First-principles data

HSE06 ΔSCF on r2SCAN+rVV10 geometries predicts that a surface O atom (bonded to H and Hf, and to Si of the adsorbate; accepting an H bond from O; level with the adsorbate-free surface's top heavy atom) beside intact adsorbed SiF2 on amorphous HfO2 with 6.7 OH per nm² (coverage 0.84 per nm²) (remark: its lab check passed, but had no case like this; one small patch, and a learned potential made the glass) has an O 1s BE (vs. E_vac of the adsorbate-free surface, one-point calibration to experiment) of 537.37 eV and an E_B(O 1s) − E_B(substrate O 1s) of 3.02 eV. HSE06 ΔSCF on r2SCAN+rVV10 geometries gives a surface O atom (bonded to H and 2 La, and to Zr of the adsorbate; donating an H bond to O; 0.1 Å below the adsorbate-free surface's top heavy atom) beside the adsorbed product of the step O-H* + O-Zr(C5H5)(NMe2)2* → (O)2Zr(C5H5)(NMe2)* + HNMe2 (earlier: ZrCp(NMe2)3 binds at O-H and loses NMe2 as HNMe2) on hydroxylated (0001) surface of hexagonal La2O3 with 10.0 OH groups per nm² (θ = 0.83 nm⁻²) (remark: its lab check passed, but had no case like this; one of several forms of this termination; the surface is metastable, as it has a lower form; the product may have lower forms; a little less sure, as it converged slowly) an O 1s BE (vs. E_vac of the adsorbate-free surface, one-point calibration to experiment) of 534.62 eV. HSE06 ΔSCF on r2SCAN+rVV10 geometries gives an O atom (in C5H7O2; bonded to C; accepting 2 H bonds from O) of reacted acetylacetone (enol) (split into C5H7O2 (on Zr) and H (on O)) on (001)-oriented monoclinic ZrO2 after surface hydroxylation (7.5 × 10¹⁴ OH/cm² in bridging sites) (θ = 0.93 nm⁻²) (remark: its lab check passed, but had no case like this; other products may be lower) an O 1s BE (vs. E_vac of the adsorbate-free surface, one-point calibration to experiment) of 536.02 eV and an E_B(O 1s) − E_B(substrate O 1s) of 0.98 eV. HSE06 ΔSCF on r2SCAN+rVV10 geometries predicts that a surface O atom (bonded to 2 Al, and to Al of the adsorbate; 0.1 Å below the adsorbate-free surface's top heavy atom) beside the adsorbed product of the step O-H* + Al(OiPr)3 → O-Al(OiPr)2* + iPrOH on hydroxyl-covered (0001) face of alpha-Al2O3 bearing 15.3 bridged OH groups per square nanometre (θ = 0.73 nm⁻²) (remark: its lab check passed, but had no case like this; the product may have lower forms) has an O 1s BE (vs. E_vac of the adsorbate-free surface, one-point calibration to experiment) of 533.81 eV and an E_B(O 1s) − E_B(substrate O 1s) of -0.35 eV. PBEsol ΔSCF on r2SCAN+rVV10 geometries gives a surface O atom (bonded to Ti, and to Ti of the adsorbate; 0.5 Å below the adsorbate-free surface's top heavy atom) beside the adsorbed product of the step O-H* + TiBr4 → O-TiBr3* + HBr on hydroxyl-covered anatase TiO2(001) with a terminal OH density of 4.7 × 10¹⁴ cm⁻² (θ = 0.78 nm⁻²) (remark: its lab check passed, but had no case like this; the real surface's full reconstruction is left out; the product may have lower forms) an O 1s BE (vs. E_vac of the adsorbate-free surface, one-point calibration to experiment) of 535.81 eV and an E_B(O 1s) − E_B(substrate O 1s) of 0.12 eV. HSE06 ΔSCF on r2SCAN+rVV10 geometries gives an O atom (in COS; bonded to C, and to Si of the surface; accepting an H bond from O) of reacted COS (turned into C2H3OS (with CH3 from the slab, on Si)) on (101)-oriented α-cristobalite SiO2 with surface concentrations of 2.4 × 10¹⁴ OSi(CH3)3/cm² and 2.4 × 10¹⁴ OH/cm² (θ = 0.61 nm⁻²) (remark: its lab check passed, but had no case like this; one of several forms of this termination; other products may be lower) an O 1s BE (vs. E_vac of the adsorbate-free surface, one-point calibration to experiment) of 537.81 eV and an E_B(O 1s) − E_B(substrate O 1s) of 0.59 eV. PBEsol ΔSCF on r2SCAN+rVV10 geometries predicts that an O atom (in C5H7NiO2; bonded to C and Ni; one of 2 alike) of the adsorbed product of the step Si-H* + Ni(acac)2 → Si-Ni(acac)* + Hacac on hydrogen-passivated Si(100)-2×1 surface with a single H on every dimer atom (θ = 0.85 nm⁻²) (remark: its lab check passed, but had no case like this; the product may have lower forms) has an O 1s BE (vs. E_vac of the adsorbate-free surface, one-point calibration to experiment) of 535.87 eV. PBEsol ΔSCF on r2SCAN+rVV10 geometries gives a surface O atom (bonded to 3 Zn, and to Ti of the adsorbate; 1.1 Å below the adsorbate-free surface's top heavy atom; one of 3 alike) beside the adsorbed product of the step TiCl3* → TiCl2* + Cl* (earlier: TiCl4 dissociates at its bond to Cl) on bare wurtzite ZnO(10-10) (coverage 0.75 per nm²) (remark: its lab check passed, but had no case like this; the product may have lower forms) an O 1s BE (vs. E_vac of the adsorbate-free surface, one-point calibration to experiment) of 535.77 eV and an E_B(O 1s) − E_B(substrate O 1s) of 0.16 eV. PBEsol ΔSCF on r2SCAN+rVV10 geometries gives an O atom (in C8H10O2Ru; bonded to C; the higher in binding energy of 2 such) of the adsorbed product of the step Ru(dmbd)(CO)3 → Ru(dmbd)(CO)2* + CO* (dmbd = 2,3-dimethylbutadiene) on O-covered Pt(111) (0.25 ML, fcc sites, 2×2) (θ = 0.94 nm⁻²) (remark: its lab check passed, but had no case like this; the program warned about the relaxation's electronic state; the product may have lower forms) an O 1s core-level binding energy relative to E_F (calibrated against one experimental peak) of 531.44 eV. HSE06 ΔSCF on r2SCAN+rVV10 geometries gives an O atom (in C5H7O2; bonded to 2 C) of reacted acetylacetone (enol) (split into C5H7O2 (on C) and H (on C)) on bare diamond(100), with symmetric dimers (2×1) (θ = 0.99 nm⁻²) (remark: other products may be lower) an O 1s BE (vs. E_vac of the adsorbate-free surface, one-point calibration to experiment) of 537.42 eV. HSE06 ΔSCF on r2SCAN+rVV10 geometries gives a surface O atom (bonded to Mo of the adsorbate; 3.0 Å above the adsorbate-free surface's top heavy atom) beside reacted MoF6 (split into F5MoO (with O from the slab, on In) and F (on In)) on fluorinated bixbyite In2O3(111), with 3.4 bridging F per nm² (coverage 0.56 per nm²) (remark: its lab check passed, but had no case like this; other products may be lower; less sure, as electrons probably drifted into a level that the hole pulls down) an O 1s BE (vs. E_vac of the adsorbate-free surface, one-point calibration to experiment) of 538.03 eV and an E_B(O 1s) − E_B(substrate O 1s) of 2.67 eV. r2SCAN ΔSCF on r2SCAN+rVV10 geometries gives a surface O atom (bonded to 2 Ga, and to Si of the adsorbate; level with the adsorbate-free surface's top heavy atom; one of 2 alike) beside reacted SiH2Cl2 (split into SiH2 (on O) and 2 × Cl (on Ga)) on pristine (010) facet of β-phase Ga2O3 (θ = 0.73 nm⁻²) (remark: its lab check passed, but had no case like this; the surface is metastable, as it has a lower form; other products may be lower) an O 1s BE (vs. E_vac of the adsorbate-free surface, one-point calibration to experiment) of 537.85 eV, an E_B(O 1s) − E_B(substrate O 1s) of 1.50 eV, an initial-state term of ΔE_B(O 1s) relative to the substrate line of 1.21 eV and an O 1s final-state shift vs. the substrate line of 0.29 eV. r2SCAN ΔSCF on r2SCAN+rVV10 geometries gives a surface O atom (bonded to Ge, and to Si of the adsorbate; level with the adsorbate-free surface's top heavy atom) beside the adsorbed product of the step O-H* + SiH2(NEt2)2 → O-SiH2(NEt2)* + HNEt2 on (OH + H)/Ge(100)-(2×1) (one pair per dimer, all OH on one side of the row) (θ = 0.78 nm⁻²) (remark: its lab check passed, but had no case like this; the product may have lower forms) an O 1s BE (vs. E_vac of the adsorbate-free surface, one-point calibration to experiment) of 535.67 eV. PBEsol ΔSCF on r2SCAN+rVV10 geometries predicts that a surface O atom (bonded to Al, and to Hf of the adsorbate; level with the adsorbate-free surface's top heavy atom) beside reacted Hf(NMe2)4 (split into C6H18HfN3 (on O) and C2H7N (with H from the slab, with no bond to the surface)) on AlN(10-10) surface with every topmost Al capped by one OH and every topmost N by one H (θ = 1.08 nm⁻²) (remark: its lab check passed, but had no case like this; the surface is metastable, as it has a lower form; other products may be lower) has an O 1s BE (vs. E_vac of the adsorbate-free surface, one-point calibration to experiment) of 534.13 eV. r2SCAN ΔSCF on r2SCAN+rVV10 geometries gives a surface O atom (bonded to Zn and Ga, and to Ta of the adsorbate; 0.6 Å below the adsorbate-free surface's top heavy atom) beside the adsorbed product of the step O-Ta(NMe2)4* + H2O → O-Ta(NMe2)3(OH)* + HNMe2 (earlier: Ta(NMe2)5 binds at O-H and loses NMe2 as HNMe2) on amorphous InGaZnO4 with 6.9 OH per nm² (coverage 0.86 per nm²) (remark: its lab check passed, but had no case like this; one small patch, and a learned potential made the glass; the surface is metastable, as it has a lower form; the product may have lower forms) an O 1s BE (vs. E_vac of the adsorbate-free surface, one-point calibration to experiment) of 534.85 eV, an E_B(O 1s) − E_B(substrate O 1s) of 0.31 eV, an initial-state term of ΔE_B(O 1s) relative to the substrate line of 0.02 eV and an O 1s final-state shift vs. the substrate line of 0.29 eV. HSE06 ΔSCF on r2SCAN+rVV10 geometries predicts that an O atom (in OH; bonded to H, and to Ga of the surface; accepting an H bond from O) of reacted H2O2 (split into OH (on As) and OH (on Ga)) on bare In0.5Ga0.5As(110) (coverage 0.69 per nm²) (remark: its lab check passed, but had no case like this; the alloy is an ordered stand-in; other products may be lower) has an O 1s BE (vs. E_vac of the adsorbate-free surface, one-point calibration to experiment) of 535.55 eV. LAK ΔSCF on r2SCAN geometries gives an O atom (bonded to 3 Hf at 2.02 to 2.17 Å; 3.8 Å into the amorphous HfO2 from the electrode's outer plane) in a stack of metal-insulator-metal stack (amorphous HfO2, TiN(111) electrodes, O excess of 5.2 atoms/nm²) (remark: atoms' shifts narrowly missed their lab check; one small model of the interface; the stack has a lower, rebuilt form; the oxide's binding energies are probably too high) an O 1s BE (vs. E_F, calibrated to one measured line) of 531.62 eV. r2SCAN ΔSCF on r2SCAN+rVV10 geometries predicts that an O atom (in C5HF6O2; bonded to C, and to Y of the surface; one of 2 alike) of reacted hexafluoroacetylacetone (enol) (split into C5HF6O2 (on Y) and H (on O)) on surface-fluorinated bixbyite Y2O3(111) (3.1 F_br/nm²) (θ = 0.52 nm⁻²) (remark: its lab check passed, but had no case like this; other products may be lower; less sure, as electrons probably drifted into a level that the hole pulls down) has an O 1s BE (vs. E_vac of the adsorbate-free surface, one-point calibration to experiment) of 537.02 eV, an E_B(O 1s) − E_B(substrate O 1s) of 3.04 eV and an O 1s final-state shift vs. the substrate line of 0.74 eV.